| formula | symmetry | functional | result | experiment |
|---|---|---|---|---|
| IrCo | #123 | DFT-PBEsol | total magnetic moment per atom 0.48 μ_B/atom | - |
| B2 AlRu | #221 | MACE-MPA-0 (machine-learned potential) | ΔH_f -0.67 eV atom⁻¹ | formation enthalpy -120 kJ/mol |